- β-phase Si3N4 (0001) surface functionalized with OH at 6.0 groups/nm² and NH at 6.0 groups/nm², etch step (*N)2SiF2 + HF(g) + NH3(g) → (*N)SiF3 + *NH + NH3(g) (HF breaking the Si-N back bond, with NH3 as the proton's relay; once the site has reacted with 1 HF; the site also has a dative bond to *NH2), in-plane cell area of 1.50 nm²: transition-state theory on r2SCAN+rVV10 (remark: this method missed its lab check on barriers; a higher saddle may lie on the way; a lower adsorbed state, with the proton already passed, may exist; a lower path may exist; a proton is already shared or passed in the adsorbed state; the saddle covers only a later part of the step; the surface is metastable, as it has a lower form) log base 10 of the per-second reaction rate constant of the adsorbed species at 25 °C -16.4, log base 10 of the per-second reaction rate constant of the adsorbed species at 250 °C -3.9, log base 10 of the per-second reaction rate constant of the adsorbed species at 600 °C 2.8
- hydroxylated monoclinic HfO2(-111) with 2.3 terminal and 2.3 bridging OH/nm², reaction O-H* + SiMe3Cl → O-SiMe3* + HCl (first ligand exchange), surface supercell of 1.31 nm²: transition-state theory on ωB97M-V//r2SCAN+rVV10 (remark: r2SCAN+rVV10 missed its lab check on barriers; a lower path may exist; the saddle may be that of another motion) log10 k_int (k_int in s⁻¹, from an intermediate) at 100 °C -2.0, log10 k_int (k_int in s⁻¹, from an intermediate) at 200 °C 1.2, log10 k_int (k_int in s⁻¹, from an intermediate) at 300 °C 3.3, log10 k_int (k_int in s⁻¹, from an intermediate) at 400 °C 4.7
- H-covered Ge(001)-2×1, strained by −3.0% in its plane, reaction H* + H* → H2(g) (recombinative desorption) at the two atoms of one dimer (Ge-H and Ge-H), 2.41 nm² cell: transition-state theory on RPBE//r2SCAN+rVV10 (remark: r2SCAN+rVV10 missed its lab check on barriers) log10 k (k in s⁻¹) at 300 °C -3.0, log10 k (k in s⁻¹) at 400 °C -0.5, log10 k (k in s⁻¹) at 500 °C 1.3
- Cl/α-cristobalite SiO2(101) at a coverage of 4.9 nm⁻², etch step (*O)3SiCl + HF(g) + H2O(g) → (*O)3SiF + HCl(g) + H2O(g) (HF replacing Cl, with H2O as the proton's relay), in-plane cell area of 1.63 nm²: transition-state theory on rev-vdW-DF2//r2SCAN+rVV10 (remark: r2SCAN+rVV10 missed its lab check on barriers; a higher saddle may lie on the way) log base 10 of the per-second reaction rate constant of the adsorbed species at 25 °C -2.4, log base 10 of the per-second reaction rate constant of the adsorbed species at 250 °C 2.9, log base 10 of the per-second reaction rate constant of the adsorbed species at 600 °C 5.6
- otherwise H-covered Si0.75Ge0.25(001)-2×1, reaction Cl* + H* → HCl(g) (recombinative desorption) at neighbouring atoms of two dimers in one row (Si-Cl and Si-H), 2.41 nm² cell: transition-state theory on r2SCAN+rVV10 (remark: this method missed its lab check on barriers; a lower path may exist; one random arrangement of the alloy; the saddle may be that of another motion) log10 k (k in s⁻¹) at 400 °C -9.4, log10 k (k in s⁻¹) at 600 °C -3.8, log10 k (k in s⁻¹) at 800 °C -0.3, log10 k (k in s⁻¹) at 1000 °C 2.0
- amorphous InGaZnO4 with 6.9×10¹⁴ OH/cm², reaction O-H* + O-Sn(NMe2)3* → (O)2Sn(NMe2)2* + HNMe2 (later ligand exchange; following O-H* + Sn(NMe2)4 → O-Sn(NMe2)3* + HNMe2; the grafted Sn is bonded to two O of the surface), surface supercell of 1.16 nm²: transition-state theory on RPBE//r2SCAN+rVV10 (remark: r2SCAN+rVV10 missed its lab check on barriers; one patch of a glass that a learned potential made; the products lie above the transition state) log10 k (k in s⁻¹) at 100 °C 5.9, log10 k (k in s⁻¹) at 200 °C 7.2, log10 k (k in s⁻¹) at 300 °C 8.0, log10 k (k in s⁻¹) at 400 °C 8.6
- H-passivated Si(001)-(2×1) with one As atom immediately below the reaction site, reaction H* + H* → H2(g) (recombinative desorption) at the two atoms of one dimer (Si-H and Si-H), surface supercell of 2.36 nm²: transition-state theory on RPBE//r2SCAN+rVV10 (remark: r2SCAN+rVV10 missed its lab check on barriers) log10 k (k in s⁻¹) at 400 °C -1.2, log10 k (k in s⁻¹) at 600 °C 2.3, log10 k (k in s⁻¹) at 800 °C 4.5, log10 k (k in s⁻¹) at 1000 °C 6.0
- clean Si(001)-2×1, strained by +1.5% in its plane, reaction SiHCl3(g) → SiHCl2* + Cl* (dissociative adsorption; the two halves go to the two atoms of one dimer) at whichever two nearby dimer atoms give the lowest path (bare Si and bare Si), 2.44 nm² cell: transition-state theory on r2SCAN+rVV10 (remark: this method missed its lab check on barriers; a barrierless path may exist) log10[k(800 °C)/s⁻¹], starting from the adsorbed state 11.3, log10[k(1000 °C)/s⁻¹], starting from the adsorbed state 11.3
- Ta(110) with 3.3 F per nm² on its terrace, etch step *TaOF2 + *F → TaOF3(g) (the Ta is an adatom, and takes F from the terrace), 1.23 nm² cell: transition-state theory on rev-vdW-DF2//r2SCAN+rVV10 (remark: not checked against measurements; its electronic state is in doubt; the products lie above the transition state) log10 k for crossing the barrier at 25 °C (k in s⁻¹) 0.6, log10 k for crossing the barrier at 250 °C (k in s⁻¹) 5.9, log10 k for crossing the barrier at 600 °C (k in s⁻¹) 8.8
- Nb(110) with 0.8×10¹⁴ Cl/cm² on its terrace, etch step *NbOCl + *Cl → NbOCl2(g) (the Nb is an adatom, and takes Cl from the terrace), cell area 1.23 nm²: transition-state theory on rev-vdW-DF2//r2SCAN+rVV10 (remark: not checked against measurements; the products lie above the transition state; the saddle may be that of another motion) log10 k for crossing the barrier at 25 °C (k in s⁻¹) 4.9, log10 k for crossing the barrier at 250 °C (k in s⁻¹) 8.2, log10 k for crossing the barrier at 600 °C (k in s⁻¹) 9.9
- Si(001)-(2×1) with no spectator adsorbates around the reaction site, reaction BH2* → BH* + H* (decomposition of an adsorbed fragment; the group's H moves to a surface Si atom that is three or more bonds from its site, and its B atom bonds to a surface Si atom that is two bonds from its site) at the two atoms of one dimer (Si-BH2 and Ge-H), surface supercell of 2.36 nm²: transition-state theory on rev-vdW-DF2//r2SCAN+rVV10 (remark: r2SCAN+rVV10 missed its lab check on barriers; the starting surface may have a lower form) log10 k (k in s⁻¹) at 400 °C 5.0, log10 k (k in s⁻¹) at 600 °C 6.6, log10 k (k in s⁻¹) at 800 °C 7.7, log10 k (k in s⁻¹) at 1000 °C 8.4
- otherwise H-passivated 4H-SiC(000-1), reaction CH3* → CH2* + H* (decomposition of an adsorbed fragment; the group's H moves to a surface C atom that is two bonds from its site) at two neighbouring top atoms (C-CH3 and bare C), surface supercell of 0.98 nm²: transition-state theory on r2SCAN+rVV10 (remark: this method missed its lab check on barriers) log10 k (k in s⁻¹) at 1100 °C 8.5, log10 k (k in s⁻¹) at 1350 °C 9.3, log10 k (k in s⁻¹) at 1600 °C 9.8
- hydroxylated hexagonal La2O3(0001), with 10.0 OH per nm², reaction O-H* + AlMe2Cl → O-AlMeCl* + CH4 (first ligand exchange), 1.20 nm² cell: transition-state theory on r2SCAN+rVV10 (remark: this method missed its lab check on barriers; a higher saddle may lie on the way; a lower path may exist) log10[k(100 °C)/s⁻¹], starting from the adsorbed state 0.8, log10[k(200 °C)/s⁻¹], starting from the adsorbed state 3.2, log10[k(300 °C)/s⁻¹], starting from the adsorbed state 4.8, log10[k(400 °C)/s⁻¹], starting from the adsorbed state 5.9
- clean InN(0001) with N adatoms, reaction 2 N (adatoms) → N2(g) (desorption of a group V dimer) at two adatoms in neighbouring hollows (bare N and bare N), not counting the cost of moving one adatom there from the 2×2 pattern, 1.30 nm² cell: transition-state theory on rev-vdW-DF2//r2SCAN+rVV10 (remark: not checked against measurements; a spin crossing wasn't calculated) log10 k (k in s⁻¹) at 400 °C 1.6, log10 k (k in s⁻¹) at 550 °C 3.8, log10 k (k in s⁻¹) at 700 °C 5.4
- clean 2×1 surface of pseudomorphic Si0.5Ge0.5(001) with the Si in-plane lattice parameter (in-plane strain −2.0%), reaction B (adatom) + Si (top layer) → B (top layer) + Si (adatom) (an adatom's exchange into the top layer), surface supercell of 2.36 nm²: transition-state theory on RPBE//r2SCAN+rVV10 (remark: not checked against measurements; one random arrangement of the alloy) log10 k (k in s⁻¹) at 400 °C 8.3, log10 k (k in s⁻¹) at 600 °C 9.5, log10 k (k in s⁻¹) at 800 °C 10.2, log10 k (k in s⁻¹) at 1000 °C 10.7
- hydroxylated β-Ga2O3(010), with 5.8 terminal OH and 5.8 bridging OH per nm², reaction O-H* + O-GaMe2* → (O)2GaMe* + CH4 (later ligand exchange; following O-H* + GaMe3 → O-GaMe2* + CH4; the grafted Ga is bonded to one O and one OH of the surface), 1.37 nm² cell: transition-state theory on r2SCAN+rVV10 (remark: this method missed its lab check on barriers) log10 k (k in s⁻¹) at 100 °C 4.6, log10 k (k in s⁻¹) at 200 °C 6.5, log10 k (k in s⁻¹) at 300 °C 7.8, log10 k (k in s⁻¹) at 400 °C 8.7
- clean 2×1 surface of pseudomorphic Si0.75Ge0.25(001) with the Si in-plane lattice parameter (in-plane strain −1.0%), reaction P (adatom) + Si (top layer) → P (top layer) + Si (adatom) (an adatom's exchange into the top layer), surface supercell of 2.36 nm²: transition-state theory on RPBE//r2SCAN+rVV10 (remark: not checked against measurements; one random arrangement of the alloy) log10 k (k in s⁻¹) at 400 °C 6.1, log10 k (k in s⁻¹) at 600 °C 7.8, log10 k (k in s⁻¹) at 800 °C 8.9, log10 k (k in s⁻¹) at 1000 °C 9.6
- clean GaN(10-10), reaction Sc (adatom) + Ga (top layer) → Sc (top layer) + Ga (adatom) (an adatom's exchange into the top layer), 1.32 nm² cell: transition-state theory on RPBE//r2SCAN+rVV10 (remark: not checked against measurements) log10 k (k in s⁻¹) at 700 °C 10.7, log10 k (k in s⁻¹) at 900 °C 11.1, log10 k (k in s⁻¹) at 1100 °C 11.3
- W(110) with 3.5×10¹⁴ Cl/cm² on its terrace, etch step *WO + *Cl → WOCl(g) (the W is an adatom, and takes Cl from the terrace), cell area 1.13 nm²: transition-state theory on RPBE//r2SCAN+rVV10 (remark: not checked against measurements; the products lie above the transition state) log10 k for crossing the barrier at 25 °C (k in s⁻¹) 6.4, log10 k for crossing the barrier at 250 °C (k in s⁻¹) 9.2, log10 k for crossing the barrier at 600 °C (k in s⁻¹) 10.7
- Si(001)-(2×1), otherwise clean, 1 subsurface P atom under the site, reaction BH2* → BH* + H* (decomposition of an adsorbed fragment; the group's H moves to a surface Si atom that is three or more bonds from its site, and its B atom bonds to a surface Si atom that is two bonds from its site) at the two atoms of one dimer (Si-BH2 and Si-H), surface supercell of 2.36 nm²: transition-state theory on r2SCAN+rVV10 (remark: this method missed its lab check on barriers; its electronic state is in doubt; the surface rearranged as it relaxed) log10 k (k in s⁻¹) at 400 °C 4.2, log10 k (k in s⁻¹) at 600 °C 6.2, log10 k (k in s⁻¹) at 800 °C 7.5, log10 k (k in s⁻¹) at 1000 °C 8.4
- RuAl(110) with 6.0 Cl per nm² on its terrace, etch step *AlCl + *Cl → AlCl2(g) (the Al is an adatom, and takes Cl from the terrace), 1.00 nm² cell: transition-state theory on r2SCAN+rVV10 (remark: not checked against measurements; its electronic state is in doubt; r2SCAN+rVV10's magnetism here may be an artefact; the products lie above the transition state) log10 k for crossing the barrier at 25 °C (k in s⁻¹) 8.2, log10 k for crossing the barrier at 250 °C (k in s⁻¹) 10.2, log10 k for crossing the barrier at 600 °C (k in s⁻¹) 11.3
- OH-terminated α-Al2O3(0001) with a bridging-OH coverage of 15.3 per nm², reaction O-H* + O-GaEt2* → (O)2GaEt* + C2H6 (later ligand exchange; following O-H* + GaEt3 → O-GaEt2* + C2H6; the grafted Ga is bonded to one O and one OH of the surface), surface supercell of 1.37 nm²: transition-state theory on rev-vdW-DF2//r2SCAN+rVV10 (remark: r2SCAN+rVV10 missed its lab check on barriers) log10 k (k in s⁻¹) at 100 °C 0.7, log10 k (k in s⁻¹) at 200 °C 3.2, log10 k (k in s⁻¹) at 300 °C 4.9, log10 k (k in s⁻¹) at 400 °C 6.0
- α-AlF3(01-12), six-coordinated site, ligand transfer F* + Hacac → acac* + HF, which hands acac to a top Al atom (originally bonded to 6 F), cell area 1.92 nm²: transition-state theory on r2SCAN+rVV10 (remark: this method missed its lab check on barriers; a lower path may exist; the barrier may be largely the molecule's release from another site) log10 of the kinetic constant in s⁻¹ for the adsorbed molecule passing over the barrier at 150 °C -12.1, log10 of the kinetic constant in s⁻¹ for the adsorbed molecule passing over the barrier at 250 °C -7.3, log10 of the kinetic constant in s⁻¹ for the adsorbed molecule passing over the barrier at 350 °C -4.1
- GaP (001) (2x4 mixed-dimer reconstruction, otherwise clean), reaction CH3* + H* → CH4(g) (recombinative desorption) at the two atoms of one dimer (Ga-CH3 and P-H), surface supercell of 2.36 nm²: transition-state theory on r2SCAN+rVV10 (remark: this method missed its lab check on barriers; a higher saddle may lie on the way; the surface rearranged as it relaxed) log10 k (k in s⁻¹) at 400 °C 1.5, log10 k (k in s⁻¹) at 550 °C 3.6, log10 k (k in s⁻¹) at 700 °C 5.1